First-principles data

fluorine interstitial defect in amorphous In-Ga-Zn oxide of metal composition In:Ga:Zn = 2:2:1 (charge state -1, F⁻ ion bound to Zn (2.09 Å), In (2.27 Å) and In (2.32 Å)) was studied in r²SCAN (remark: a learned potential made the glass), where its maximum harmonic wavenumber ν̃_max of the defect atoms, host held fixed equals 320 cm^-1 and its AIM charge q(F) of that atom equals -0.80 e. Within ωB97X-D3(BJ), gaseous GaEt2Cl (name: chlorodiethylgallium) is found to have a charge on the Ga atom from Hirshfeld population analysis (HPA) of 0.51 e, a Hirshfeld charge per ethyl ligand of -0.12 e and a charge on the Cl atom from Hirshfeld population analysis (HPA) of -0.27 e. a single Ti vacancy in amorphous TiB2 (mean across local environments, one per site) was studied in RPBE on r2SCAN geometries (remark: not checked against measurements; a learned potential made the glass; sites were chosen for an easy hop of the host's atom), where its vacancy-mediated migration barrier of an adjacent Ti atom into the empty site equals 1.67 eV. MoF6 adsorbed on model native oxide of Cu: Cu2O(100), bridging OH coverage 5.6 per nm² (1.43 nm² periodic slab, gas held at 10 Pa) was studied in transition-state theory on rev-vdW-DF2//r2SCAN+rVV10 (remark: not checked against measurements; a structure isn't fully relaxed; an electron probably moves on adsorption; the adsorbed molecule is an ion), where its log10 of the equilibrium site occupancy (fraction of sites) by the intact molecule at 250 °C, neglecting reactions equals -0.8. Within r2SCAN-D4//ωB97X-D3(BJ), the gas-phase dissociative ionization e⁻ + AlMeBr2 → AlBr2 + CH3⁺ + 2 e⁻ (remark: not checked against measurements) is found to have an Eth (thermochemical, 0 K) of 13.37 eV. Within one-shot HSE06 on r2SCAN+rVV10 orbitals and geometries, a self-standing TiO2(001) film of 6 cationic layers derived from the bulk brookite structure (Miller indices referred to a 9.2 × 5.4 × 5.1 Å cell, 2 NH3 adsorbed per 50 Å² surface cell on each side) (remark: not checked against measurements; sensitive to the arrangement of H; one-shot gaps come out too wide in this compound; the k-mesh can miss a band edge) is found to have an E_vac − E_CBM(bulk) averaged over both faces of 2.61 eV. Within harmonic transition-state theory on r2SCAN+rVV10//rev-vdW-DF2, the reaction SiH4* → SiH3* + H* on Si-terminated NiSi2(111) (remark: the same calculation in rev-vdW-DF2 missed its lab check on barriers) is found to have a log10 of the forward rate coefficient in s⁻¹ at 200 °C of 4.3, a log10 of the forward rate coefficient in s⁻¹ at 300 °C of 5.6, a log10 of the forward rate coefficient in s⁻¹ at 400 °C of 6.5, a log10 kb (s⁻¹ per site, unit coverages) at 300 °C of -1.8 and a log10 of the reactive sticking coefficient at 300 °C of -6.6. The reaction O-H* + SiH3(NSi2H6) → O-SiH3* + disilazane on SiOCH model surface of methylated a-SiO2 (2.8 Si-CH3/nm², 1.4 OH/nm²) (1.45 nm² periodic slab, gas held at 10 Pa) was studied in transition-state theory on r2SCAN+rVV10 (remark: this method missed its lab check on sticking probabilities; one patch of a glass that a learned potential made; the slab may have a lower form), where its activation energy of the reaction from the adsorbed state, from the local Arrhenius slope at 250 °C equals 0.91 eV, its log10 of the first-order pre-exponential factor for reaction of the adsorbed species in s⁻¹ at 250 °C equals 11.3, its log10 of the first-order rate constant for reaction of the adsorbed species, in s⁻¹, at 250 °C equals 2.5, its log10 of the rate constant of the reverse reaction in s⁻¹ at 250 °C equals -1.6 and its log10 of the reaction probability at 250 °C equals -10.2. A Ga atom (neighbours O at 1.83, 1.91 and 1.91 Å; nearest metal Ga at 3.04 Å; 1.8 Å from the defect) with the most spin in its sphere at an O vacancy (charge +1; the missing O was bonded to 3 Ga; nearest metals Ga at 1.8 Å, Ga at 1.8 Å, Ga at 2.1 Å, Ga at 3.6 Å and Ga at 3.7 Å) in amorphous In-Ga-O with In:Ga = 1:5 was studied in LAK on r2SCAN geometries (remark: a learned potential made the glass; this form is never the stable one in HSE06), where its s contribution to the local spin moment in the PAW sphere equals 0.127 electrons, its on-site p spin magnetisation within the PAW radius equals 0.100 electrons and its spin-up minus spin-down d occupation in the atom's PAW sphere equals 0.008 electrons. Within r²SCAN, an In atom (bonded to 5 O; to 6 O without the defect; 2.52 Å from the defect) at interstitial H (charge +1; as a hydroxyl; nearest metals Zn at 2.5 Å, In at 2.5 Å, In at 2.7 Å, In at 2.7 Å and In at 2.8 Å) in amorphous In-Zn-O with In:Zn = 1:2 (remark: not checked against measurements; a learned potential made the glass; without the cell's charged background, about 0.2 eV higher per unit of positive charge; with the core hole its sign may differ) is found to have an initial-state In 1s core-level shift (CLS) from the mean In binding energy in the defect-free film of 0.43 eV and an initial-state In 1s core-level binding energy shift relative to the same atom in the defect-free structure of 0.27 eV. the gas-phase dissociative electron attachment e⁻ + Ge(CH2SiMe3)Cl3 → GeCl3⁻ + CH2SiMe3 was studied in ωB97M-V//ωB97X-D3(BJ) (remark: not checked against measurements), where its Eth (thermochemical, 0 K) equals -0.45 eV. Within r2SCAN+rVV10, a surface Zn atom (bonded to 4 O; 2.5 Å below the adsorbate-free surface's top heavy atom) beside the adsorbed product of the step O-AlMe2* + H2O → O-AlMe(OH)* + CH4 (earlier: AlMe3 monomer binds at O-H and loses Me as CH4) on amorphous InGaZnO4 with 6.9 OH per nm² (coverage 0.86 per nm²) (remark: one small patch, and a learned potential made the glass; the surface is metastable, as it has a lower form; the product may have lower forms) is found to have a shortest Zn-O bond distance of 1.88 Å and a length of the longest zinc–oxygen bond of 2.04 Å. Within r2SCAN+rVV10, AlN, layered hexagonal, buckling suppressed by constraint, cation-site dopants Mg (12.5%) and Si (12.5%) (zero pressure, one Al36Mg6Si6N48 SQS) (remark: not checked against measurements) is found to have an a-axis lattice parameter of 3.301 Å and a unit-cell dimension along the c axis of 4.137 Å. an isolated neutral Se–Ta atom pair (lowest state found, referenced to the free atoms) was studied in scalar-relativistic MP2 (remark: not checked against measurements; lacks spin-orbit coupling, which matters here), where its energy relative to the separated atoms at R = 1 Å equals 190.3 eV, its energy relative to the separated atoms at R = 1.1 Å equals 120.8 eV, its energy relative to the separated atoms at R = 1.2 Å equals 77.44 eV, its energy relative to the separated atoms at R = 1.3 Å equals 48.97 eV, its energy relative to the separated atoms at R = 1.4 Å equals 30.20 eV and its energy relative to the separated atoms at R = 1.5 Å equals 17.18 eV. Within r2SCAN+rVV10, a top Ga atom (originally bonded to 5 F) carrying 2 hfac (the surface has 2 F fewer) on GaF3(01-12), fivefold site (2.01 nm² slab cell) (remark: a state may be metastable) is found to have a Bader charge of the Ga atom of 2.23 e, a sum of the Bader charges of the ligands of -1.35 e, a distance the Ga atom is displaced outwards of 0.35 Å, a shortest Ga–surface bond length of 1.86 Å and a number of bonds still linking the Ga atom to the surface of 4. a short-circuited metal-ferroelectric-metal capacitor of P4mm PbTiO3(001) with SrO-terminated SrMoO3(001) as the metal (tFE = 17 cation layers, TiO2-terminated, cubic perovskite SrMoO3 strained to the FE lattice, sharp interfaces, single domain) was studied in r2SCAN+rVV10 (remark: this method missed its lab check; sensitive to the k-mesh; carriers spilled into the film in r2SCAN+rVV10, so barriers and fields reflect a pinned band edge, not the interface; includes any change in the interface's bonding), where its ΔφBn on switching P from pointing toward the electrode to pointing away from it equals 1.13 eV, its electron barrier change ΔΦn upon switching, scaled to the thick-film limit (polarization away from the electrode minus toward it) equals 1.60 eV and its effective charge-screening length l_eff equals 0.077 Å.